DFT results

Q: What does r2SCAN give for cubic Sc-Mn-Pt compound ScMnPt2 [Fm-3m, #225]?
A: The largest site-resolved magnetic moment is 4.22 Bohr magnetons, the saturation magnetization is 0.84 T, the absolute value of the spin polarization at E_F is 5 % and the ferromagnetic stabilization energy relative to the lowest competing magnetic order is 12 meV per magnetic atom.

Task: estimate the r2SCAN result for orthorhombic Er-Co-Sn compound ErCoSn [Pnma, #62] (remark: 4f moments left out).
Answer: largest site-resolved magnetic moment 1.57 Bohr magnetons, saturation magnetization 0.00 T, absolute value of the spin polarization at E_F 0.00 % and ferromagnetic stabilization energy relative to the lowest competing magnetic order -63 meV per magnetic atom

Task: estimate the r2SCAN result for triclinic cobalt silicide Co4Si [P-1, #2].
Answer: largest site-resolved magnetic moment 1.76 Bohr magnetons, saturation magnetization 1.35 T, absolute value of the spin polarization at E_F 56 % and ferromagnetic stabilization energy relative to the lowest competing magnetic order 46 meV per magnetic atom

Task: estimate the r2SCAN result for orthorhombic yttrium iron silicide YFe4Si2 [Pnnm, #58] (remark: the magnetic order is undecided).
Answer: largest site-resolved magnetic moment 2.58 Bohr magnetons, saturation magnetization 1.07 T and absolute value of the spin polarization at E_F 25 %